Computed values

compound & space group & system & functional & calculated E$_{gap}$ [eV] \\
\hline
LiSbTe$_{2}$ & No. 51 & - & PBEsol & 0.00 \\
Li2FeTe2 & P-4m2 & no spin & revPBE & 0.00 \\